compound; space group; case; method; remark; highest optical phonon frequency at Γ [cm^-1]
PdRuF6; R-3; -1% (0001) biaxial strain; DFT (PBEsol); without LO-TO splitting; 557
NbIrCo2; P4/mmm; -0.8% (110) biaxial strain; r2SCAN meta-GGA; without LO-TO splitting; 247
Ba2AlBiO6; Fm-3m; -; DFT (PBEsol); without LO-TO splitting; 676
YZr4O9; P1; -; PET-OMat-S (machine-learned potential); without LO-TO splitting; 588
HfV3C4; Pm-3m; -; HSE06 hybrid DFT; without LO-TO splitting; 837
Sc4In2GaN7; R3m; -; r2SCAN meta-GGA; without LO-TO splitting; 665
SnHfO4; Pmmm; -; HSE06 hybrid DFT; without LO-TO splitting; 806
Sc3Pd2Ni; P4/mmm; -; MACE-MPA-0 (machine-learned potential); without LO-TO splitting; 213
CdIn2GeAs4; I-42m; -; r2SCAN meta-GGA; without LO-TO splitting; 253
In2Al2P3As; P-4m2; -1.5% uniaxial strain along [110]; r2SCAN meta-GGA; without LO-TO splitting; 425
NaLi2AsBr6; R-3; -; r2SCAN+D3(BJ)-ATM; without LO-TO splitting; 294
Cu2CaGeTe4; I-42m; -; r2SCAN meta-GGA; without LO-TO splitting; 223
Cd6SeTe5; Pmm2; -; DFT (PBEsol); without LO-TO splitting; 179
Ba2Sr2Mg4Si3Ge; I4mm; -; PET-OMAD-S (machine-learned potential); without LO-TO splitting; 281
MnOsAl; P4/nmm; uniaxial [100] strain of +1%; HSE06 hybrid DFT; without LO-TO splitting; 401
BaNiCu2; R3m; -; HSE06 hybrid DFT; without LO-TO splitting; 217